According to r2SCAN, Cr3Rh13 (space group Amm2) (at 16 GPa) (remark: doubtful) has a highest spin moment of any atom of 2.489 Bohr magnetons.
At the TASK level, monoclinic MgMnW2O8 (space group No. 3) (uud state) shows a highest spin moment of any atom of 4.521 Bohr magnetons.